MgZnS2 (P-4m2), Cu substituting for Mg, 1 in 8 | DFT (PBEsol) | total spin magnetic moment of the cell: 0.973 Bohr magnetons | highest spin moment of any atom: 0.320 Bohr magnetons
Na2NiVF7 (Imma), neutral vanadium on the Ni site, 44-atom cell | hybrid DFT (HSE06) (remark: not the ground state; doubtful: two programs disagree under PBEsol) | total spin magnetic moment of the cell: 17 Bohr magnetons